Simulation summary

SiC (space group F-43m), N_i at the C-terminated core of the 90° Shockley partial, Burgers vector 1/6⟨112⟩, line along ⟨110⟩, glide plane (111), core structure: glide set, with the double-period reconstruction, one defect per 12.3 Å of line by HSE06 on r2SCAN geometries (remark: the same calculation in r2SCAN missed its lab check in Si) => E<sub>b</sub> to the dislocation (E<sub>b</sub> > 0 attractive), E<sub>F</sub> − E<sub>VBM</sub> = 0.55 eV 3.61 eV, E<sub>b</sub> to the dislocation (E<sub>b</sub> > 0 attractive), E<sub>F</sub> − E<sub>VBM</sub> = 2.23 eV 4.38 eV